First-principles data

G-phase MnAl₁₂ was studied in r2SCAN, where its atomic volume equals 15.9 Å³/atom.

Within an optimally tuned hybrid (PBE-based, with a spin-orbit correction), Hg₂SnSe₄ (I4̄) is found to have an offset of the lowest direct gap above the band gap, calculated with the optimally tuned hybrid of 0.00 eV.

Within a search for hops corrected in HSE06 (with a learned potential, which alone relaxed some or all structures), CaCu₃Sn₄O₁₂ (Im3̄) (ion: O, by: vacancy, directions: 3) (remark: here with no correction for the supercell's size) is found to have a HSE06 hybrid-functional 3D percolation barrier for oxygen vacancy hopping of 0.78 eV.

TiTaOs2 (Fm-3m) was studied in r2SCAN, where its bulk modulus B equals 286 GPa.

A neutral O monovacancy in hexagonal InGaO₃ (O-rich conditions) was studied in r2SCAN, where its defect formation enthalpy ΔHf equals 4.66 eV.

CuGePS (R3m) was studied in HSE06, where its net spin moment equals 0.00 μ_B/atom.

Within HSE06, Gd(SH)S (R-3m) is found to have a calculated smallest direct band-gap energy Eg,dir of 3.72 eV.

Within r2SCAN, NbSiO₄ (Amm2) is found to have a ΔEf of -2.81 eV per atom.